First-principles data

| crystal | system | theory | remark | log10 of the unblocked reaction probability per gas-surface encounter at 300 °C (no blocking by the layer) |
|---|---|---|---|---|
| step CH3OH* → CH3O* + H* on hfac-precovered Rh(111) (1.3 hfac/nm²) | 1.57 nm² cell, hfac: hexafluoroacetylacetonate | harmonic transition-state theory on rev-vdW-DF2 | this method missed its lab check on clean surfaces' barriers; the barrier may be too high, as the path starts above the reactants' lowest state; any barrier to entering the layer is left out | -3.1 |
| reaction Ru(C2H5)Cp(CO)2* → Ru(C2H5)Cp(CO)* + CO* on Ru(10-15) precovered with 8.9 O per nm² | 1.69 nm² cell | harmonic transition-state theory on RPBE//rev-vdW-DF2 | the layer has a lower arrangement that the search missed; the barrier may be too high, as the path starts above the reactants' lowest state; the layer rearranges into a higher form than its reference, and a lower one may exist; the search may have missed a lower arrangement of the layer; may be too fast, as any rise to the separated fragments isn't counted | -11.7 |
| Mo(C6H6)2* dissociation into Mo(C6H6)* and C6H6* on O-precovered Mo(110) (4.6 O/nm²) | 1.75 nm² cell | harmonic transition-state theory on optB88-vdW//rev-vdW-DF2 | the same calculation in rev-vdW-DF2 missed its lab check on clean surfaces' barriers; the path may rise further; any barrier to entering the layer is left out; only an estimate, as no saddle converged; may be too fast, as any rise to the separated fragments isn't counted | 0.0 |
| reaction IrCp(CO)2* → IrCp(CO)* + CO* on Ir(111) precovered with 1.2 (Cp) per nm² | 1.61 nm² cell | harmonic transition-state theory on optB88-vdW//rev-vdW-DF2 | the same calculation in rev-vdW-DF2 missed its lab check on clean surfaces' barriers; may be too fast, as any rise to the separated fragments isn't counted | 0.0 |